First-principles data

We ran r²SCAN on BiNaTe2 [R-3m] (element: Na) and found that its r2SCAN ω_min over optical modes at Γ and cell-doubling modes is 26 cm^-1.
We ran r²SCAN on CuNaSe [P4/nmm] (element: Cu) and found that its r2SCAN ω_min over optical modes at Γ and cell-doubling modes is 20 cm^-1.